Calculated properties

rigid-ion Morse (force field) predicts that ZnO [R3m] has a lowest optical phonon at the zone centre (negative if imaginary) of 62.78 cm⁻¹.
PBEsol predicts that Ti4AuSiC2 [P-6m2] has an energy of formation of -0.81 eV per atom.
PBEsol gives Cs6OS2 [P-3m1] an energy of formation of -1.03 eV per atom.
PBEsol gives ScInSe2 [P63/mmc] (at the lattice parameters of ScInS2) (remark: without LO-TO splitting) a top optical phonon of 320 cm⁻¹.
HISS+SOC gives ZrPt2SSe5 [P3m1] (uniaxial [0001] strain of +0.75%) (remark: doubtful) a computed smallest direct gap of 1.226 eV.
SCAN+rVV10 gives Sn2PbGeSe8 [P2/m] (+1.5% shear strain between [100] and [010]) a density of states within about 0.4 eV of the Fermi level of 0.500 states/eV per atom.
OFR2 predicts that VRuPtAu [Pmmm] (remark: doubtful) has an energy of formation of -0.12 eV per atom.
HSE06+D3 gives SnCl3Br [Pmn21] a computed smallest direct gap of 4.606 eV.
PBEsol predicts that Rb2TlI3 [Immm] (remark: without LO-TO splitting) has a top optical phonon of 89 cm⁻¹.
HISS+SOC gives Ga5BAs6 [Pmm2] a computed smallest direct gap of 1.609 eV.
mBEEF predicts that hcp Co [P63/mmc] (+1% uniaxial strain along [1-100]) (remark: doubtful) has a mean Fermi velocity of 3.652 10⁵ m/s.
HISS+SOC predicts that LuCuSn [P63mc] has a density of states within about 0.2 eV of the Fermi level of 0.102 states/eV per atom.
r2SCAN gives NbMo2C2N [Amm2] a bulk modulus of 348 GPa.
SevenNet-l3i5 (machine-learned potential) predicts that VTaC [R3m] (remark: doubtful: the cell is unstable against strain in DFT) has a shear modulus (Hill average) of 61.56 GPa, a Young's modulus (Hill average) of 168.7 GPa, an elastic constant C11 of 335.4 GPa, an elastic constant C12 of 187.2 GPa, an elastic constant C13 of 160.5 GPa and an elastic constant C33 of 279.7 GPa.
LDA gives As3AlN3P [P3m1] a density of states within about 0.2 eV of the Fermi level of 0.255 states/eV per atom.
HSE06 predicts that CaZr2SO8 [Cmmm] (remark: doubtful: two programs disagree under PBEsol; without LO-TO splitting) has a top optical phonon of 867 cm⁻¹.